DFT results

SiO2(101) (α-cristobalite, 4.9 single silanols/nm²), reaction O-Ti(C5Me5)(OMe)2* + H2O → O-Ti(C5Me5)(OH)(OMe)* + MeOH (co-reactant's ligand exchange; following O-H* + Ti(C5Me5)(OMe)3 → O-Ti(C5Me5)(OMe)2* + MeOH; the grafted Ti is bonded to one O of the surface), 1.63 nm² surface cell by r2SCAN+rVV10 → d(Ti–O) of the new bond in the product 1.92 Å, d(H–O) of the new bond in the product 0.98 Å
anatase TiO2(001) with a terminal hydroxyl coverage of 4.7 OH/nm², reaction OH* + HCOOH → O2CH* + H2O (surface group's replacement), surface cell area 1.28 nm² by r2SCAN+rVV10 → d(Ti-O) of the new bond, product 2.05 Å